First-principles data

amorphous In-Ga-Zn oxide (In:Ga:Zn = 1:4:1), Ga atom (bonded to 4 O at 1.83 to 1.86 Å), defect-free, quenched sample 6 by r2SCAN with semicore states (remark: such values missed their lab check; a learned potential made the glass) -> quadrupole interaction constant C_Q of the ⁷¹Ga nucleus 6.5 MHz
amorphous In-Ga-Zn-O (In:Ga:Zn = 1:3:2), Ga atom (with a share of the trapped electrons; neighbours O at 1.87, 1.92 and 1.93 Å; nearest metal Ga at 2.50 Å; 1.6 Å from the defect) at an O vacancy with one H 2.2 Å away (charge -1; as H on metal; the missing O was bonded to 3 Ga; the metals nearest to the vacant site are Ga at 1.6 Å, Ga at 1.6 Å, Ga at 2.5 Å, Ga at 3.2 Å and Ga at 3.3 Å) by HSE06 on r2SCAN geometries (remark: such values missed their lab check; a learned potential made the glass; metals trap two of the electrons, and in HSE06 such forms are almost never as stable as charge +1) -> quadrupole interaction constant C_Q of the ⁷¹Ga nucleus -22.5 MHz, electric field gradient asymmetry parameter 0.61
V-substituted SiGe (F-43m, 3.12% V occupancy on the Si site, 7.3×10²⁰ cm⁻³), ordered alloy, periodic array of neutral dopants, at the undoped r2SCAN lattice, no spin-orbit coupling by TASK on r2SCAN geometries (remark: not checked against measurements) -> centroid of the majority-spin V d resonance in the conduction band, measured from the valence band maximum 1.34 eV, bottom of the V d level in the majority-spin channel of the conduction band, relative to the valence band maximum 1.06 eV, upper band edge of the majority-channel V d states in the conduction band relative to the VBM 1.73 eV, occupation of the V d level in the conduction band in the majority-spin channel 0.0 %, V-projected weight of the spin-majority V d states in the conduction band 54 %
GaSb (F-43m) with Te on 3.12% of the Sb sites (5.5×10²⁰ cm⁻³), periodic array of neutral dopants, at the undoped r2SCAN+rVV10 lattice, no spin-orbit coupling by DFT-r2SCAN (remark: the same calculation in HSE06 missed its lab check) -> theoretical E_g(charged) − E_g(neutral) for the undoped host with as many extra electrons in jellium 0.000 eV
clean (110) surface of molybdenum, gain peak (mostly the umbrella of CH3 bonded to two Mo and Pt) in the infrared difference spectrum (after less before, reacting groups only, field normal to the surface, 20 cm-1 line width) of the step Pt(MeCp)Me3 → Pt(MeCp)Me2* + Me*, 1.1 nm² cell by r2SCAN+rVV10 (remark: not checked against measurements; other bonds also changed, which the equation doesn't show; the product may have lower forms) -> increase in infrared intensity per cell (equivalent single line of the same height) 2.7 km/mol
Cu substituting for Ti at the Σ13 (510)[001] symmetric tilt grain boundary in rock-salt TiN, substituting for Ti 1.0 Å from the boundary plane, one solute atom per 0.91 nm² by DFT-r2SCAN (remark: not checked against measurements) -> segregation energy E_seg (zero: solute substituting in bulk TiN, negative: bound) -0.73 eV
short-circuited Rh(001)/PbZr0.5Ti0.5O3(001)/Rh(001) capacitor with a tetragonal P4mm film, 16 cation planes thick, ending in (Zr,Ti)O2 below and PbO above, ordered alloy, fcc Rh strained to fit the film, single domain, at the bottom electrode by RPBE on r2SCAN+rVV10 geometries (remark: the same calculation in r2SCAN+rVV10 missed its lab check; the electrode is strained by up to 6.0%; an interface reacted; includes any change in the interface's bonding) -> change in electron barrier height on polarisation reversal (pointing away from the electrode minus towards it) 0.68 eV
rearranged form of bare β-Ga2O3(010), recoil ejection of Ga from the surface, kick 50° from the outward normal at a random open azimuth to the Ga atom, which has 4 Ga-O bonds to the surface and lies 0.29 Å below the highest atom, 1.37 nm² cell at 0 K, one trajectory after a recoil of 20.55 eV by r2SCAN molecular dynamics -> outward z-displacement of Ga at time 97.96 fs 3.50 Å, outward z-displacement of Ga at time 117.53 fs 4.01 Å, outward z-displacement of Ga at time 139.33 fs 4.53 Å
rhombohedral Sb2Te3 in R-3m, erbium-on-antimony substitution (ErSb) by r2SCAN+rVV10 -> QTAIM charge of the Er atom with the defect in the 0 charge state 1.73 e
the gas-phase dissociative ionization e⁻ + SbH2(SMe) → SbH2 + SMe⁺ (rearranged) + 2 e⁻ by PBE0-D3(BJ)//ωB97X-D3(BJ) (remark: not checked against measurements) -> minimum energy thermochemically required for the reaction at 0 K 10.36 eV
hexagonal La2O3 in P-3m1, Y on La's site next to interstitial H, charge +1, C1 symmetry, local vibrational mode: the highest of 3, mainly a stretch of O-H by DFT-r2SCAN (remark: rough, as the stretch pulls hard on its neighbours) -> harmonic vibrational frequency 3383 cm^-1, harmonic frequency with the defect's H replaced by D 2467 cm^-1, ¹⁸O-labelled mode wavenumber in the harmonic approximation (label replacing one ¹⁶O at 0.98 Å from the H of the defect) 3371 cm^-1
bare Rh(111), O atom (bonded to C and Ti, and to Rh of the surface; one of 3 alike) of intact adsorbed Ti(OMe)4, coverage 1.01 per nm² by r2SCAN ΔSCF on r2SCAN+rVV10 geometries (remark: not checked against measurements) -> core-level O 1s binding-energy shift (relative to O bonded to C and Ti in gaseous Ti(OMe)4, after adding the adsorbate-free surface's work function) -0.98 eV, initial-state part of the O 1s shift (relative to O bonded to C and Ti in gaseous Ti(OMe)4, after adding the adsorbate-free surface's work function) 1.57 eV, final-state (screening) part of the O 1s shift (relative to O bonded to C and Ti in gaseous Ti(OMe)4, after adding the adsorbate-free surface's work function) -2.55 eV
wurtzite AlN in P6_3mc, beryllium-zirconium pair (BeAl–ZrAl), charge +1, spin 1/2, about C1 symmetry, nucleus: Al with 4 N at 1.87 to 1.89 Å, 1.88 Å from the atom with the most spin by DFT-HSE06 (remark: the isotropic part lacks core polarization) -> isotropic component of the aluminum-27 hyperfine interaction -27.9 MHz, axial part b of the aluminum-27 hyperfine interaction (A∥ = A_iso + 2b) 1.14 MHz
Ta2AlC in P6_3/mmc, vanadium-on-tantalum substitution by optB86b-vdW on r2SCAN geometries (remark: not checked against measurements) -> solution energy of V relative to bulk V and bulk Ta 0.19 eV
amorphous In-Ga-Zn oxide (In:Ga:Zn = 4:1:1), Ga atom (bonded to 4 O; 3.18 Å from the defect) at interstitial H (charge -1; as a hydroxyl; nearest metals Zn at 2.4 Å, In at 2.7 Å, In at 3.1 Å, Ga at 3.1 Å and Ga at 3.2 Å) by LAK on r2SCAN geometries (remark: such values missed their lab check; a learned potential made the glass; it may ionize in a larger cell; metals trap two of the electrons, and in HSE06 such forms are almost never as stable as charge +1; includes a lasting rearrangement of the glass) -> quadrupole interaction constant C_Q of the ⁷¹Ga nucleus 17.3 MHz
polar orthorhombic Pca21 phase of Hf0.5Zr0.5O2 with selenium on 1.56% of the anion sites, stress-free, one quasi-random Hf16Zr16O63Se cell by r2SCAN+rVV10 -> tr(ε^S)/3 (static, relative) 23.6, static dielectric constant for E ∥ a (long axis), clamped cell 21.1, ε_22^S (static) 25.3, static relative permittivity ε_r along the polar c-axis at constant strain 24.3
amorphous gallium-zinc oxide (1:1 Ga:Zn), O atom (bonded to 2 Ga and 2 Zn; to 2 Ga and 1 Zn without the defect; 3.90 Å from the defect) at an O vacancy (charge +2; the missing O was bonded to 2 Ga and 1 Zn; nearest metals Zn at 1.8 Å, Ga at 2.0 Å, Ga at 2.4 Å, Ga at 3.0 Å and Zn at 3.2 Å) by DFT-r2SCAN (remark: not checked against measurements; a learned potential made the glass; without the cell's charged background, about 0.2 eV higher per unit of positive charge; with the core hole its sign may differ) -> initial-state O 1s binding energy relative to the average for oxygen in the defect-free film 0.77 eV, initial-state ΔBE(O 1s) vs. the same atom without the defect 0.52 eV
4H-SiC, boron-magnesium pair (BC–MgSi), on the quasi-cubic site of C and the quasi-cubic site of Si, net spin 1 μB at charge -2 and 0 μB at charge -3 by DFT-HSE06 (remark: the pair isn't bound at some charges) -> (3-/2-) triple acceptor level above the valence band 3.05 eV, (3-/2-) triple acceptor level below the conduction band 0.09 eV
zinc-blende AlAs in F-43m, Al on As's site, net spin 2 μB at charge 0 and 1 μB at charge -1 by DD-r2SCAN -> mass-weighted displacement ΔQ between charge states 0 and -1 2.72 amu^½ Å, largest atom displacement on changing charge state, 0/-1 0.20 Å
Ge(111), with one H on each top Ge atom, etch step (*Ge)GeCl3 → *GeCl + GeCl2(g) (GeCl2 leaving), 1.25 nm² cell by HSE06-D3(BJ)//r2SCAN+rVV10 (remark: not checked against measurements) -> ΔE_rxn to the adsorbed (pre-desorption) products 0.60 eV
ZrSiO4 in non-crystalline form, reaction Zr-O + NH3 → Zr-NH2 + H-O of one molecule with one Zr-O bond, at one 2.19 Å bond picked as typical, with the attacked Zr bonded to 7 O, and the leaving O to 1 Si and 2 Zr at angles of 102° and 105° to the bond by PBE0-D3(BJ) on r2SCAN+rVV10 geometries (remark: barely checked against measurements; a learned potential made the glass; other bonds change too; probably about 0.2 eV too low, to judge by coupled cluster on molecules; the search is unsure in glasses with a metal; includes the molecule's move from another atom, where it may react more easily; leaves out any barrier to the bond's final parting) -> energy barrier relative to the most stable pre-reaction complex at the bond 1.60 eV
GaN(10-10), with one OH on each top Ga and one H on each top N, after replacing 1.0 OH per nm² by Br, reaction OH(surface) + 1/2 Br2(g) → Br(surface) + 1/2 O2(g) + 1/2 H2(g), 0.99 nm² cell by rev-vdW-DF2//r2SCAN+rVV10 (remark: not checked against measurements) -> coverage-averaged reaction energy, 0 → this coverage 1.33 eV
Ti2AlN in P6_3/mmc, osmium diffusion via vacancies, on Al's site, paired with a vacancy of Al by RPBE on r2SCAN geometries (remark: not checked against measurements) -> solute–vacancy binding enthalpy at 0 K (positive when the pair is bound) 0.05 eV
amorphous indium-zinc oxide (2:1 In:Zn), O atom (neighbours Zn at 1.92 Å (which has 3 O), Zn at 1.98 Å (4 O), In at 2.11 Å (5 O), In at 2.57 Å (5 O); 2.47 Å from the defect) at interstitial H (charge -1; as H on metal; nearest metals In at 1.7 Å, Zn at 1.8 Å, In at 2.1 Å, In at 3.3 Å and In at 3.4 Å) by DFT-r2SCAN (remark: such values missed their lab check; a learned potential made the glass; usually not the lowest form at this charge) -> ¹⁷O NMR quadrupolar coupling parameter C_Q 3.96 MHz, electric field gradient asymmetry parameter 0.41
monoclinic HfO2 (-111) surface after fluorination (18.3 × 10¹⁴ F atoms/cm²), F atom (bonded to B, and to Hf of the surface) of intact adsorbed BF3, coverage 0.76 per nm² by r2SCAN on r2SCAN+rVV10 geometries (remark: the surface is metastable, as it has a lower form; a bond of the surface opens) -> ground-state q_Bader(F) -0.81 e, QTAIM charge of F in the presence of the core hole, including the hole's charge -0.03 e, number of electrons gained by the adsorbate on core-hole formation from Bader analysis, which overestimates the charge transfer 0.15
wurtzite-structure AlN containing 16.7 at.% calcium and 16.7 at.% hafnium relative to total cations, (0001) film at +3% biaxial strain, one quasi-random Al32Ca8Hf8N48 cell, uniform polarization reversal through the layered hexagonal structure by DFT (LDA) (remark: the same calculation in r2SCAN+rVV10 missed its lab check; real films switch at far lower fields) -> intrinsic coercive field from max. dE/dP along the path, forward switching 13.5 MV/cm, E_c (intrinsic, max. path slope, backward) 13.4 MV/cm
rutile-phase TiO2 with 1 substitutional C on the Ti sublattice per 16-formula-unit supercell, stress-free, space group Cm, the ideal rutile cell's axes a ≤ b by PBEsol on r2SCAN+rVV10 geometries (remark: not checked against measurements) -> site-averaged aa component of the Ti Born effective charge tensor 5.78 e, mean Born effective charge Z*_bb of Ti 5.94 e, average Born effective charge of Ti along the c axis 7.10 e, site-averaged aa component of the C Born effective charge tensor 3.44 e, mean Born effective charge Z*_bb of C 0.81 e, average Born effective charge of C along the c axis 3.95 e
h-BN, boron-boron pair (BN–BN), at the measured lattice, charge +1, spin 1/2, about Cs symmetry, nucleus: N with 3 B at 1.40 to 1.42 Å, 2.51 Å from the atom with the most spin by r2SCAN on HSE06 geometries -> C_Q(¹⁴N) 1.55 MHz, net unpaired spin inside the atomic Voronoi polyhedron 0.089 electrons
polar Pca2₁ ZrO2 with cation-site fractions of 6.25% Ba and 12.5% Nb, stress-free, one quasi-random Zr26Nb4Ba2O64 cell, single domain, axis 1 the long one and 3 along the polarization as counted from fluorite by DFT-r2SCAN (remark: not checked against measurements) -> d33 -1.9 pm/V, d31 -10.1 pm/V, d32 -5.4 pm/V, d15 -6.9 pm/V, d24 7.7 pm/V, effective thin-film piezoelectric constant d33,f, clamped in plane, along c -5.88 pm/V
NH2/NH-terminated β-Si3N4(0001) (6.0 NH2 nm⁻², 6.0 NH nm⁻²), gain peak (mostly the symmetric C-H stretch of CH3 bonded to O) in the infrared difference spectrum (after less before, reacting groups only, field normal to the surface, 20 cm-1 line width) of the step N-H* + SiPh(OMe)3 → N-SiPh(OMe)2* + MeOH, 1.5 nm² cell by r2SCAN+rVV10 (remark: such values missed their lab check in r2SCAN+rVV10; the product may have lower forms) -> harmonic frequency 2987 cm^-1
amorphous In-Ga-Zn-O (In:Ga:Zn = 2:1:2), 15 O atoms (those within 4 Å of the defect) at an O vacancy holding one H (charge +1; as H on metal; the missing O was bonded to 2 In and 1 Ga; nearest metals In at 2.0 Å, Ga at 2.0 Å, In at 2.1 Å, Ga at 3.2 Å and Zn at 3.6 Å) by DFT-r2SCAN (remark: not checked against measurements; a learned potential made the glass; includes a lasting rearrangement of the glass; without the cell's charged background, about 0.2 eV higher per unit of positive charge) -> average initial-state O 1s core-level binding energy shift relative to the same atoms in the defect-free structure 0.05 eV
normal Ge-Ge bond close to the Ge(001)/GeO2 interface in model 2, 0.0 Å into the Ge from interface 1, total charge +1, reaction: Ge-H-Ge → Ge-Ge + H on a nearby anion by DFT-HSE06 (remark: one path at one site in one model; the products have a lower arrangement; not checked against measurements) -> activation energy for the reverse reaction, E_a,r 2.19 eV, reaction energy -0.82 eV